Calculated properties

Task: estimate the PBEsol result for TiTaAl4 [No. 74] ((100) in-plane biaxial strain of +0.8%).
Answer: density of states within about 0.4 eV of the Fermi level 0.478 states/eV per atom, energy relative to the unstrained cell 1.441 meV/atom and mean in-plane stress, positive in tension 1.884 GPa

Q: What does LDA give for GeMoO5 [No. 31] (+3% [010] uniaxial strain, lateral dimensions fixed)?
A: The density of states within about 0.4 eV of the Fermi level is 0.204 states/eV per atom.

Task: estimate the PBEsol result for Ba3ZrRu2O9 [P63/mmc].
Answer: density of states within about 0.4 eV of the Fermi level 0.449 states/eV per atom

Q: What does LDA give for As4SeS [P-3m1]?
A: The density of states within about 0.4 eV of the Fermi level is 0.351 states/eV per atom.

Q: What does LDA give for CoMnV2O7 [C2]?
A: The density of states within about 0.4 eV of the Fermi level is 0.398 states/eV per atom, the spin polarisation near the Fermi level is 32.58 % and the largest spin moment on one atom is 3.965 μB.

Task: estimate the PBEsol result for TaO2 [Pa-3] (on the lattice of RuO2).
Answer: density of states within about 0.4 eV of the Fermi level 0.561 states/eV per atom

Task: estimate the optB88-vdW result for HfCo6Si2Ge4 [No. 187].
Answer: density of states within about 0.4 eV of the Fermi level 0.685 states/eV per atom

Task: estimate the r2SCAN result for Pd2RuPtSi8 [No. 25] (same cell size and shape as Co2RuPtSi8).
Answer: density of states within about 0.4 eV of the Fermi level 0.164 states/eV per atom

Q: What does PBEsol give for CoGa3 [No. 136] (remark: doubtful: the average over energy may be far from the value at the Fermi level itself, and can even change the other way)?
A: The density of states within about 0.4 eV of the Fermi level is 0.344 states/eV per atom.

Task: estimate the PBE result for Be12Co [I4/mmm].
Answer: density of states within about 0.4 eV of the Fermi level 0.167 states/eV per atom, shear modulus (Hill average) 102.6 GPa, Young's modulus (Hill average) 243.3 GPa, elastic constant C11 332.7 GPa, elastic constant C12 28.71 GPa and elastic constant C13 31.79 GPa

Q: What does LDA give for MnFe2Pt4Ni5 [No. 25] ((100) in-plane biaxial strain of -1%)?
A: The density of states within about 0.4 eV of the Fermi level is 1.026 states/eV per atom, the spin polarisation near the Fermi level is -23.08 %, the largest spin moment on one atom is 3.043 μB, the energy relative to the unstrained cell is 2.218 meV/atom and the mean in-plane stress, positive in tension is -3.080 GPa.

Task: estimate the AM05 result for TaReS2Se2 [No. 156].
Answer: density of states within about 0.4 eV of the Fermi level 0.658 states/eV per atom and largest spin moment on one atom 0.018 μB

Q: What does optB88-vdW give for Sn4Ge7Si [No. 156]?
A: The density of states within about 0.4 eV of the Fermi level is 0.136 states/eV per atom.

Q: What does PBEsol give for Na5LiSe6 [No. 189] (under uniaxial strain of +1.6% in the [001] direction)?
A: The density of states within about 0.4 eV of the Fermi level is 0.285 states/eV per atom, the energy relative to the unstrained cell is 0.690 meV/atom and the uniaxial stress, positive in tension is 0.574 GPa.

Q: What does r2SCAN give for CaGa2 [P63/mmc]?
A: The density of states within about 0.4 eV of the Fermi level is 0.118 states/eV per atom.

Task: estimate the LAK result for Ta3VC4 [No. 11] ((001) in-plane biaxial strain of +1%).
Answer: density of states within about 0.4 eV of the Fermi level 0.359 states/eV per atom